{"formula": "hexagonal Ge2Ni6P", "sg": "P-62m", "xc": "DFT-PBEsol", "lattice constant a [Å]": 6.099, "c-axis length [Å]": 3.173, "D_calc [g/cm^3]": 8.585, "mean distance to the closest neighbouring atom [Å]": 2.279, "minimum first-shell distance around Ni [Å]": 2.208, "longest Ni bond length in the first coordination shell [Å]": 2.728}
{"formula": "cubic Cr3InN4", "sg": "Pm-3m", "xc": "SevenNet-l3i5 (machine-learned potential)", "remark": "not the ground state", "longitudinal wave velocity of the polycrystalline aggregate [km/s]": 6.969, "polycrystalline transverse sound velocity [km/s]": 3.642, "θ_D from elastic constants [K]": 560.0}
{"formula": "orthorhombic As2Ga3P", "sg": "Imm2", "xc": "TPSS", "conduction-band effective mass [m_e]": 0.05}
{"formula": "PtNi3Si4", "sg": "R3", "xc": "DFT-PBEsol", "density of electronic states g(E) within roughly 0.2 eV on either side of the Fermi level [states/eV per atom]": 0.382}
{"formula": "wurtzite gallium arsenide", "case": "+3% biaxial strain in the (0001) plane, other dimensions held", "xc": "MS2", "ΔE vs. the undeformed cell [meV/atom]": 22.36, "average in-plane stress (tensile positive) [GPa]": 4.839}
{"formula": "SSeW", "case": "two-dimensional crystal", "xc": "DFT-r2SCAN", "remark": "doubtful", "CBM depth below vacuum [eV]": 3.51}
{"formula": "monoclinic AgAl3Co2", "sg": "Cm", "xc": "DFT-PBE", "V/N [Å3/atom]": 13.6}
{"formula": "monoclinic MoS4W", "sg": "Pm", "case": "-1% biaxial strain in the (001) plane", "xc": "GFN1-xTB (tight binding)", "conduction-band effective mass [m_e]": 0.92}
{"formula": "In", "sg": "P63/mmc", "xc": "DFT-PBE", "remark": "doubtful", "density of electronic states g(E) within roughly 0.2 eV on either side of the Fermi level [states/eV per atom]": 0.487, "mean magnitude of the group velocity on the Fermi surface [10⁵ m/s]": 9.491}
{"formula": "orthorhombic NbO8Ti3", "sg": "Immm", "xc": "GFN1-xTB (tight binding)", "remark": "doubtful: the average over energy may be far from the value at the Fermi level itself, and can even change the other way", "density of electronic states g(E) within roughly 0.4 eV on either side of the Fermi level [states/eV per atom]": 0.399}
{"formula": "rhombohedral Cd4InSr2Tl", "sg": "R-3m", "xc": "LAK", "remark": "doubtful: it includes the strain energy of another functional's geometry", "formation enthalpy [eV atom⁻¹]": -0.17}
{"formula": "orthorhombic Al2Ti", "sg": "Cmmm", "xc": "AM05", "density of electronic states g(E) within roughly 0.2 eV on either side of the Fermi level [states/eV per atom]": 0.438}